DFT results

ferroelectric Pca2_1 Hf₀.₅Zr₀.₅O₂(001) film sandwiched between Ta-terminated TaN(111) electrodes under short-circuit conditions, 8 cation planes thick, ordered alloy, rock-salt TaN strained to fit the film, abrupt single-domain model, polarization counted from cubic fluorite, with 1/2 O removed and 1/2 N added for each outermost cation at its top interface, polarized away from the top interface, at the interface that the polarization points away from / r2SCAN+rVV10 (remark: not checked against measurements; an electrode reconstructed) / surface density of contacts between the film's O and the electrode's Ta: 11.4 per nm² / shortest contact distance between film O and electrode Ta atoms: 2.12 angstrom / mean contact distance between the film's oxygen and the electrode's tantalum atoms: 2.17 angstrom / surface density of contacts between the film's N and the electrode's Ta: 11.4 per nm² / shortest contact distance between film N and electrode Ta atoms: 2.14 angstrom / mean contact distance between the film's nitrogen and the electrode's tantalum atoms: 2.18 angstrom